Compound	Symmetry	experiment	Theory	Remark	Result
9R-zinc sulfide	R3m	density 4.13 g/cm³ (matraite (3R), calculated from cell for pure ZnS, X-ray); ZnS (zinc blende, F-43m): cohesive energy 609 kJ/mol	r2SCAN	-	energy above hull 0.0 meV/atom; cohesive energy 3.19 eV/atom; density 4.13 g/cm³
YCaBa2Te4	P2/m	-	r²SCAN+rVV10	-	plasma frequency 2.95 eV; rms Fermi velocity 6.45 ×10⁵ m/s; resistivity times mean free path 36.7 ×10⁻¹⁶ Ω m²; lowest plasma frequency 2.80 eV; highest plasma frequency 3.08 eV; resistivity times mean free path along best axis 34.3 ×10⁻¹⁶ Ω m²
Bi5Pd3Ba2	Ibam	-	r²SCAN+rVV10	-	nearest neighbours (Pd–Bi) 2.74 Å; nearest neighbours (Ba–Bi) 3.47 Å
In3Rh2NiMg3	P-62m	-	r2SCAN	-	interband ε2 (3 eV) 12; interband ε2 (5 eV) 4.8
CoCuP2O7	P1	-	r²SCAN+U	-	elastic constant (C11) 160 GPa; elastic constant (C12) 115 GPa; elastic constant (C13) 80.8 GPa; elastic constant (C22) 193 GPa; elastic constant (C23) 130 GPa; elastic constant (C33) 156 GPa
V3Pd6Pt2	P-1	-	r2SCAN	-	states at the Fermi level per eV per atom of its element (V 3d) 1.51; states at the Fermi level per eV per atom of its element (Pd 4d) 0.46; states at the Fermi level per eV per atom of its element (Pt 5d) 0.47
Y4GeN3	P63/mmc	-	r2SCAN	-	electrons per atom (filled shells, N 2p) 4.2; band centre from the Fermi level (filled shells, N 2p) -3.49 eV
Sc2ZrSi2	P4/mbm	-	r2SCAN	-	field gradient Vzz (Sc) -0.56 ×10²¹ V/m²; field gradient's asymmetry (Sc) 0.39; quadrupole coupling size (Sc) 3.00 MHz; highest NQR line (Sc) 0.633 MHz; field gradient Vzz (Zr) 9.12 ×10²¹ V/m²; field gradient's asymmetry (Zr) 0.00
AlAu4Ag	Cmmm	-	r2SCAN	-	absorption of a small sphere in water (400 to 700 nm) 26 μm²/μm³; absorption of a small sphere in water (700 to 1350 nm) 2.2 μm²/μm³
Al6CoLa	P4/mmm	-	r2SCAN	-	electrons per atom (filled shells, La 5d) 2.3; band centre from the Fermi level (filled shells, La 5d) -2.25 eV; electrons per atom (filled shells, La 4f) 0.2; band centre from the Fermi level (filled shells, La 4f) -1.35 eV; electrons per atom (filled shells, Co 3d) 8.1; band centre from the Fermi level (filled shells, Co 3d) -1.38 eV
Co2Zr8C	C2/m	-	r2SCAN	-	nearest neighbours (Zr–C) 2.27 Å; nearest neighbours (Zr–Co) 2.57 Å
6-manganese tetraphosphide	P-1	band gap 0.54 eV (triclinic 6-layer (6L), single crystal, 300 to 420 K, thermal gap, twice the resistivity activation energy, resistivity vs temperature)	HSE06	-	computed band gap 1.6 eV
Al3MgLa5	P63/mcm	-	r2SCAN	-	nearest neighbours (La–Al) 3.14 Å; nearest neighbours (La–La) 3.41 Å; nearest neighbours (Mg–Mg) 3.41 Å
BaZrTeO6	P-31c	-	r2SCAN	-	shear modulus 38.0 GPa; Young's modulus 99.8 GPa; Poisson ratio 0.31; density 5.15 g/cm³; hydrostatic bulk modulus 79.3 GPa; universal anisotropy index 1.3
Ag5SbS4Cl2	Amm2	-	r2SCAN	-	hole mass (along b) 1.6 m_e; hole mass (along a) 2.2 m_e; hole mass (along c) 3.0 m_e
AgGdBaSe2S	Cmcm	-	HSE06	-	computed least direct gap 2.60 eV
InScZnTe3	Cmcm	-	r²SCAN+rVV10 shifted to the HSE06 gap	-	refractive index at long wavelengths 3.39; electronic permittivity 11.5; refractive index at 589 nm 4.32; birefringence at long wavelengths 0.071; birefringence at 589 nm 0.289; onset of direct absorption at 1 per μm 1.57 eV
GaAg2SrGe	I4mm	-	r2SCAN	-	nearest neighbours (Ga–Ge) 2.48 Å; nearest neighbours (Ag–Ga) 2.66 Å; nearest neighbours (Sr–Ge) 3.42 Å
Pu2InKCl8	P2/m	-	r²SCAN+rVV10	-	effective density of valence states at 300 K 9.9e+19 per cm³; distance to the next valence band of its spin 0.08 eV; distance to the valence top of the other spin 0.31 eV
TiMn3Co4	Im-3m	-	r2SCAN	-	wavelength (dip in reflectance) 740 nm; reflectance (dip in reflectance) 42 %
calcium nitride fluoride (Ca2NF)	R-3m	-	r2SCAN	-	mean Bader charge (Ca) 1.45 e; mean Bader charge (N) -2.00 e; mean Bader charge (F) -0.90 e
CaK6Cl8	Fm-3m	-	r²SCAN+rVV10	-	mean Bader charge (K) 0.85 e; mean Bader charge (Ca) 1.59 e; mean Bader charge (Cl) -0.84 e
Mn4YSe8	R-3m	-	HSE06	-	computed gap of one spin 2.10 eV
ZnPt7Ge2	I4/mmm	-	r2SCAN	metallic, and in good metals electrons carry most of the heat	bulk over shear modulus 3.63; longitudinal sound speed 4.17 km/s; transverse sound speed 1.87 km/s; mean sound speed 2.11 km/s; Debye temperature 250 K; minimum lattice thermal conductivity 0.70 W/(m K)